Simulation summary

[MACE-MPA-0 (machine-learned potential)] Ni3Pd3InSn (space group No. 6): volume = 15 Å³ per atom